Calculated properties

We ran r2SCAN meta-GGA on ScNiAl4 [P21/m] and found that its ΔH_f is -0.5 eV/atom.
We ran HSE06 hybrid DFT on a Bi-on-Zr substitution (Bi_{Zr}) (site 3 of 3) in ordered Hf0.375Zr0.625N [R-3m] (1 in 10) and found that its substitution energy is 7.9 eV.